Simulation summary

optB86b-vdW gives InGaP2 [P3m1, trigonal] a calculated largest E_g near the Fermi energy of 0.479 eV and a calculated HOMO-LUMO energy gap ΔE_HL of 0.479 eV. Experimentally, Ga0.5In0.5P (alloy, F-43m) has a band gap of 1.9 eV (298 K, direct, disordered, lattice-matched to GaAs, spectroscopic ellipsometry).
PBE+D3(BJ) predicts that a sheet of 3R-MoS2 [R3m] (5 layers) has an energy of cleavage of 0.56 J m⁻².
DFT (LDA) predicts that a neutral Sn-on-Ge antisite (next to 1 Ge and 3 Sn) in Sn2GeSi [P3m1, trigonal] (32-atom supercell, referenced to the pure elements) (remark: doubtful: it includes the strain energy of another functional's geometry) has an energy of formation of 0.14 eV.
DFT-r2SCAN gives WMoS3Te [P3m1] a calculated largest E_g near the Fermi energy of 0.605 eV and a calculated HOMO-LUMO energy gap ΔE_HL of 0.605 eV.
DFT-PBE gives the (010) surface of SnSiO4 [Cmmm, orthorhombic] (6.5 Å thick) a conduction band minimum below the vacuum level of 5.93 eV.
AM05 gives Cu substituting for Pd in Ba2Pd4BiAs3 [I4mm] (25% Cu) an average DOS within approximately ±0.4 eV of the Fermi level of 0.370 states/eV per atom.
PET-OMat-S (machine-learned potential) predicts that Na substituting for Mg in layered perovskite Rb2MgF4 (1 out of 5) has a substitution energy E_sub of 4.66 eV.
PET-MAD-S 1.6 (machine-learned potential) predicts that Sr2ZrTiO6 [I4/m] has a volume of 12.9 A^3/atom.